gaseous IrS2, name: iridium disulfide
functional: B2GP-PLYP-D3(BJ)//ωB97X-D3(BJ)
remark: not checked against measurements
adiabatic electron affinity: 3.24 eV
anion vertical detachment energy: 3.15 eV

the reaction CH3CCHC* → CH2CCHC* + H* on Ni/Si-terminated NiSi(111)
functional: optB88-vdW//rev-vdW-DF2
remark: not checked against measurements
reaction energy (each species adsorbed separately): 0.19 eV

gas-phase MoO₂S fragmenting into MoOS and atomic oxygen
functional: PBE0-D3(BJ)//ωB97X-D3(BJ)
remark: not checked against measurements
bond dissociation energy at 0 K: 5.62 eV

CH₄N₂O(aq), singlet; ligand, in any protonation state: urea
functional: ωB97M-V/SMD//B3LYP-D4 with no outer waters
HOMO energy: -10.119 eV
LUMO energy (may be a diffuse state): 1.067 eV
continuum solvation energy: -63.9 kJ/mol
dipole moment: 6.55 D